Compound & Symmetry & System & Method & Result \\
\hline
CeCl₂F₆ & C2/m & - & r²SCAN+rVV10 & main component Vzz of the chlorine EFG tensor 79.85 10²¹ V/m²; asymmetry parameter of the electric field gradient at the chlorine site 0.04; pure quadrupole resonance frequency of ³⁵Cl 78.89 MHz; ³⁵Cl quadrupolar coupling constant CQ 157.75 MHz \\
GeBr3Cl & P63mc & - & DFT-r2SCAN & main component Vzz of the chlorine EFG tensor 27.26 10²¹ V/m²; asymmetry parameter of the electric field gradient at the chlorine site 0.00; pure quadrupole resonance frequency of ³⁵Cl 26.92 MHz; ³⁵Cl quadrupolar coupling constant CQ 53.84 MHz \\
AuBrCl₂ & C2/m & - & DFT-r2SCAN & main component Vzz of the chlorine EFG tensor 33.64 10²¹ V/m²; asymmetry parameter of the electric field gradient at the chlorine site 0.09; pure quadrupole resonance frequency of ³⁵Cl 33.27 MHz; ³⁵Cl quadrupolar coupling constant CQ 66.45 MHz \\
GaBr3Cl6 & R-3 & - & DFT-r2SCAN & main component Vzz of the chlorine EFG tensor 21.28 10²¹ V/m²; asymmetry parameter of the electric field gradient at the chlorine site 0.88; pure quadrupole resonance frequency of ³⁵Cl 23.61 MHz; ³⁵Cl quadrupolar coupling constant CQ 42.05 MHz \\
CF₇Cl & Cm & - & DFT-r2SCAN & main component Vzz of the chlorine EFG tensor -73.53 10²¹ V/m²; asymmetry parameter of the electric field gradient at the chlorine site 0.04; pure quadrupole resonance frequency of ³⁵Cl 72.65 MHz; ³⁵Cl quadrupolar coupling constant CQ 145.26 MHz \\
GaTeCl & Pnnm & - & r²SCAN+D4 & main component Vzz of the chlorine EFG tensor 17.37 10²¹ V/m²; asymmetry parameter of the electric field gradient at the chlorine site 0.00; pure quadrupole resonance frequency of ³⁵Cl 17.15 MHz; ³⁵Cl quadrupolar coupling constant CQ 34.31 MHz \\
Te₃Cl₂ & C222₁ & - & r²SCAN+D4 & main component Vzz of the chlorine EFG tensor 19.06 10²¹ V/m²; asymmetry parameter of the electric field gradient at the chlorine site 0.09; pure quadrupole resonance frequency of ³⁵Cl 18.85 MHz; ³⁵Cl quadrupolar coupling constant CQ 37.64 MHz \\
CICl₃ & R3m & - & r²SCAN+D4 & main component Vzz of the chlorine EFG tensor 40.50 10²¹ V/m²; asymmetry parameter of the electric field gradient at the chlorine site 0.02; pure quadrupole resonance frequency of ³⁵Cl 40.01 MHz; ³⁵Cl quadrupolar coupling constant CQ 80.02 MHz \\
CNCl & Pmmn & - & r²SCAN+D4 & main component Vzz of the chlorine EFG tensor 40.79 10²¹ V/m²; asymmetry parameter of the electric field gradient at the chlorine site 0.01; pure quadrupole resonance frequency of ³⁵Cl 40.29 MHz; ³⁵Cl quadrupolar coupling constant CQ 80.59 MHz \\
SnCl₂F₂ & P2/c & - & DFT-r2SCAN & main component Vzz of the chlorine EFG tensor 26.03 10²¹ V/m²; asymmetry parameter of the electric field gradient at the chlorine site 0.07; pure quadrupole resonance frequency of ³⁵Cl 25.73 MHz; ³⁵Cl quadrupolar coupling constant CQ 51.42 MHz \\
GeHCl₃ & P6₃ & - & DFT-r2SCAN & main component Vzz of the chlorine EFG tensor 24.62 10²¹ V/m²; asymmetry parameter of the electric field gradient at the chlorine site 0.06; pure quadrupole resonance frequency of ³⁵Cl 24.34 MHz; ³⁵Cl quadrupolar coupling constant CQ 48.64 MHz \\
PdHgCl₆ & P3̄1c & - & r²SCAN+rVV10 & main component Vzz of the chlorine EFG tensor 27.45 10²¹ V/m²; asymmetry parameter of the electric field gradient at the chlorine site 0.48; pure quadrupole resonance frequency of ³⁵Cl 28.13 MHz; ³⁵Cl quadrupolar coupling constant CQ 54.23 MHz \\
NbI2Cl3 & Pmmn & - & DFT-r2SCAN & main component Vzz of the chlorine EFG tensor 10.41 10²¹ V/m²; asymmetry parameter of the electric field gradient at the chlorine site 0.65; pure quadrupole resonance frequency of ³⁵Cl 11.00 MHz; ³⁵Cl quadrupolar coupling constant CQ 20.57 MHz \\
VClOF₆ & Pm & - & r²SCAN+D4 & main component Vzz of the chlorine EFG tensor -75.52 10²¹ V/m²; asymmetry parameter of the electric field gradient at the chlorine site 0.17; pure quadrupole resonance frequency of ³⁵Cl 74.93 MHz; ³⁵Cl quadrupolar coupling constant CQ 149.18 MHz \\
ICl & Aem2 & element: Cl & r²SCAN+D4 with spin-orbit coupling & main component Vzz of the chlorine EFG tensor 35.33 10²¹ V/m²; asymmetry parameter of the electric field gradient at the chlorine site 0.11; ³⁵Cl quadrupolar coupling constant CQ 69.79 MHz; pure quadrupole resonance frequency of ³⁵Cl 34.96 MHz \\